Computed values

rev-vdW-DF2 predicts that the band of the Hf-O stretch of O bonded to two Al and Hf (mixed with the skeletal bend at Al bonded to six O; Al-O stretch of O bonded to two Al and Hf; one mode per cell) at the reacting site after the step O-HfCl3* + H2O → O-HfCl2(OH)* + HCl (earlier: HfCl4 binds at O-H and loses Cl as HCl) on hydroxylated α-Al2O3(0001) surface with 15.3 bridging OH groups per nm² (simulation cell of 1.4 nm²) (remark: not checked against measurements; the product may have lower forms) has an infrared intensity per cell for polarization perpendicular to the surface of 100 km/mol.
rev-vdW-DF2 predicts that the band of the wag of NH2 bonded to Al (mixed with the torsion of NH2 bonded to Al; 5 modes per cell) at the reacting site before the step N-H* + MoO2Cl2 → N-MoO2Cl* + HCl on AlN(10-10) with all Al on-top sites singly occupied by NH2 and all N on-top sites by H (simulation cell of 0.9 nm²) (remark: not checked against measurements; less sure, as it couples to atoms that were held) has an infrared intensity per cell for polarization perpendicular to the surface of 2.0 km/mol.
rev-vdW-DF2 predicts that the band of the bend of CH bonded to C and Si (the 3rd highest in wavenumber of 3 such; one mode per cell) at the reacting site after the step C2H2(g) → C2H2* (at the two atoms of one dimer (bare Si and bare Si)) on otherwise H-covered Si(001)-2×1 (2.4 nm² cell) (remark: not checked against measurements; the product may have lower forms) has an infrared intensity per cell for polarization perpendicular to the surface of 0.2 km/mol.
rev-vdW-DF2 predicts that the band of the antisymmetric C-H stretch of CH3 bonded to C (2 modes per cell) at the reacting site after the step O-H* + Si(nPr)Cl3 → O-Si(nPr)Cl2* + HCl on Q³ α-cristobalite SiO2(101) surface (4.9 SiOH nm⁻²) (simulation cell of 1.6 nm²) (remark: not checked against measurements; the product may have lower forms) has an infrared intensity per cell for polarization perpendicular to the surface of 19 km/mol.
rev-vdW-DF2 predicts that the band of the N-H stretch of weakly hydrogen-bonded NH bonded to two Si (2 modes per cell) at the reacting site before the step N-H* + MoF6 → N-MoF5* + HF on β-Si3N4(0001) (NH2: 6.0 nm⁻², NH: 6.0 nm⁻²) (simulation cell of 1.5 nm²) (remark: not checked against measurements) has an infrared intensity per cell for polarization perpendicular to the surface of 25 km/mol.
r2SCAN+rVV10 predicts that the band of the scissor of SiH2 bonded to two Ge (2 modes per cell) at the reacting site before the step H* + H* → H2(g) (with both atoms from the first of two neighbouring top atoms that aren't dimerised (SiH-H and SiH-H); each site atom also has an outer H) on H-covered Ge(001)-2×1, with its top layer of Si (simulation cell of 2.6 nm²) (remark: not checked against measurements; this method's intensities are noisy on Si and Ge, and weak ones by twofold or more) has an infrared intensity per cell for polarization perpendicular to the surface of 41 km/mol.
GGA-PBEsol predicts that the band of the C-H stretch of CH bonded to three Si (2 modes per cell) at the reacting site before the step H* + H* → H2(g) (at two neighbouring atoms of a step's edge (C-H and C-H); with very narrow terraces) on hydrogen-terminated 4H-SiC(0001) surface with bilayer-high steps (simulation cell of 2.6 nm²) (remark: not checked against measurements; rough, from few k-points) has an IR band intensity per simulation cell (sum over both field directions parallel to the surface) of 0.0 km/mol.
rev-vdW-DF2 gives the band of the O-H stretch of OH bonded to two Zr (the lower in wavenumber of 2 such; one mode per cell) at the reacting site after the step O-H* + MoO2Cl2 → O-MoO2Cl* + HCl on OH-terminated monoclinic ZrO2(-111) (4.5 bridging OH nm⁻²) (simulation cell of 1.3 nm²) (remark: not checked against measurements; the product may have lower forms) an infrared intensity per cell for polarization perpendicular to the surface of 10 km/mol.
GGA-PBEsol predicts that the band of the bend of OH bonded to two Hf (the 2nd highest in wavenumber of 4 such; one mode per cell) at the reacting site after the step O-H* + WF6 → O-WF5* + HF on hydroxylated monoclinic HfO2(-111), with 2.3 terminal OH and 2.3 bridging OH per nm² (1.3 nm² cell) (remark: not checked against measurements; the product may have lower forms; rough, from few k-points) has an IR band intensity per simulation cell (sum over both field directions parallel to the surface) of 210 km/mol.
r2SCAN+rVV10 gives the band of the symmetric Ru-F stretch of F bonded to three Ru (one mode per cell) at the reacting site before the step F* + BF2* → BF3 (earlier: BF3 dissociates at its bond to F) on clean Ru(0001) surface (simulation cell of 1.0 nm²) (remark: not checked against measurements) an infrared intensity per cell for polarization perpendicular to the surface of 5.4 km/mol.
GGA-PBEsol predicts that the band of the torsion of CH3 bonded to N (mixed with the skeletal bend at Hf bonded to three N and Si; motion of the slab's own bonds; 4 modes per cell) at the reacting site after the step Si-H* + Hf(NMe2)4 → Si-Hf(NMe2)3* + HNMe2 on H-passivated Si0.5Ge0.5(100)-2×1 surface with one H atom per dimer atom (simulation cell of 1.2 nm²) (remark: not checked against measurements; one random arrangement of the alloy; the product may have lower forms) has an infrared intensity per cell for polarization perpendicular to the surface of 12 km/mol.